Calculated properties

Crystal & System & Functional & Remark & a$_{iso}$(²⁷Al) [MHz] & ²⁷Al dipolar hyperfine coupling b (A$_∥$ = a$_{iso}$ + 2b) [MHz] \\
\hline
aluminium nitride (AlN) & scandium–boron complex ($\mathrm{Sc_{Al}}$–$\mathrm{B_{Al}}$), charge +1, spin 1/2, about Cs symmetry, nucleus: Al with 4 N at 1.88 to 1.90 Å, 4.61 Å from the atom with the most spin, mean of 2 alike & PBEsol on HSE06 geometries & the isotropic part lacks core polarization & 2.78 & 1.50 \\